DFT results

orthorhombic Cs2S3 (110)/triclinic Bi4O7 (010) was studied in r²SCAN+rVV10 with HSE06 band edges, where its valence band offset ΔEv (positive if lower in Bi4O7) equals 1.08 eV and its conduction band offset ΔEc (positive if lower in Bi4O7) equals 1.41 eV.
a cubic Nb3Te (100) contact on monoclinic AlGa3N4 (010) [wurtzite (11-20)] was studied in r²SCAN+rVV10 with HSE06 band edges (remark: this method failed a lab check: a barrier's change between two metals on one substrate), where its n-type Schottky barrier equals 1.48 eV and its p-type Schottky barrier equals 2.25 eV.
Within r²SCAN+rVV10, a tetragonal Hf2Si (001)/cubic C (100) stack is found to have a shortest nearest-neighbor distance across the interface of 2.10 Å.
C_Si substitutional impurity at the HfSi2(010)∥Si(001) interface (sheet concentration of 0.42×10¹⁴ atoms/cm²) was studied in r2SCAN (remark: another sort of site lies lower; an idealized interface; this method failed its lab check), where its Schottky barrier height change for electrons relative to the clean interface equals 0.03 eV.